Within LDA, PdPt3Se8 [R-3] is found to have an average volume per atom of 18.9 Å³ per atom.
Within LDA, a neutral Pt self-interstitial in vacancy-ordered double perovskite cesium platinum iodide (36-atom cell) is found to have a calculated gap between the highest occupied and lowest unoccupied levels of 0.000 eV.
A neutral Al vacancy (next to 10 Al and 2 Ti) in TiAl6 [C2/m] (56-atom cell) was studied in r2SCAN, where its mean density of states in a window of roughly ±0.4 eV centred on E_F equals 0.594 states/eV per atom.
Within PBEsol, Sr2MgIr4Sn3 [P-4m2] is found to have a mean density of states in a window of roughly ±0.4 eV centred on E_F of 0.419 states/eV per atom, a G_H of 36.11 GPa, a Young's modulus (Voigt–Reuss–Hill average) of 97.75 GPa, an elastic constant C11 of 151.7 GPa, an elastic constant C12 of 70.47 GPa and an elastic constant C13 of 100.7 GPa.